Computed values

Formula, Case, Functional, Minimum center–ligand bond length r(Ga–Br) [Å], Maximum Ga–Br distance (central atom to ligand) [Å], Ga–O distance [Å], min ∠Br-Ga-Br [degrees], Largest ∠Br–Ga–Br [degrees], Smallest ∠(Br–Ga–O) [degrees]
gaseous GaBr3(thf)⁺, "doublet, cation of: tribromo(tetrahydrofuran)gallium", ωB97X-D3(BJ), 2.221, 2.358, 1.905, 76, 127, 106